Computed values

At the r2SCAN+rVV10 with independent particles and r2SCAN+rVV10's gap, at long wavelengths level, GeNNa (P63mc, #186) (gap: own, wavelength: 589, thickness: 500) shows a n(0) (IPA) of 2.57 and a long-wavelength birefringence in the independent-particle approximation of 0.280.
At the r²SCAN level, the (111) surface of Y4MgCo (F-43m) shows a surface energy per unit area of 0.98 J m⁻².
At the r2SCAN+U level, Sc2MoO6 (P42/mnm) shows a mean atomic volume of 11.7 A^3/atom.
At the r²SCAN level, Y4ZnSi3 (Pmm2) shows a mean atomic volume of 22.3 A^3/atom.
At the at 0 K, r2SCAN level, zinc-blende BeS (F-43m) shows a maximum clamped Pockels coefficient r^S of 0.31 pm/V, a maximum clamped EO figure of merit n³r/εr (εr in the field direction) of 0.48 pm/V and a clamped n³r along the optimal direction of 3.41 pm/V.
According to derived from AMSET without the carriers' screening of phonons (r2SCAN's bands fitted to HSE06's, with spin-orbit coupling), and from the phonons' Boltzmann equation (r2SCAN+rVV10), ZnIn2Se4 (zinc indium selenide) (I-4, #82) has a ZT_max (n-type, T = 600 K, κph scaled from 300 K) of 0.102.
According to r²SCAN, Hg3InLi6 (P21/m, #11) has an E_form of -0.35 eV/atom.
At the r²SCAN level, NbNiSi2 (P4/nmm, #129) shows a mean atomic volume of 13.7 A^3/atom.